Formula; System; Theory; Remark; Combined contribution of all arsenic atoms to the net spin magnetisation [electrons]; Combined contribution of all gallium atoms to the net spin magnetisation [electrons]; Combined contribution of all iridium atoms to the net spin magnetisation [electrons]
gallium arsenide; Ir substituting for Ga, charge +1, spin 1/2, about C3v symmetry; DD-PBE0 on HSE06 geometries; sensitive to the k-mesh; 0.39; 0.22; 0.39